1. Cs2SrMnI5Br (I4mm, tetragonal): DFT-HSE06 (remark: doubtful: the cell and its end members may not have kept one structure) mixing enthalpy with respect to Fm-3m Cs2SrMnBr6 and Fm-3m Cs2SrMnI6 2.514 meV per atom
2. Cs2SrMnI4Br2 (I4/mmm): DFT-PBEsol (remark: doubtful: the cell and its end members may not have kept one structure) mixing enthalpy with respect to Fm-3m Cs2SrMnBr6 and Fm-3m Cs2SrMnI6 1.448 meV per atom
3. Cs2SrMnI2Br4 (I4/mmm): DFT (LDA) (remark: doubtful: it includes the strain energy of another functional's geometry) mixing enthalpy with respect to Fm-3m Cs2SrMnBr6 and Fm-3m Cs2SrMnI6 5.876 meV per atom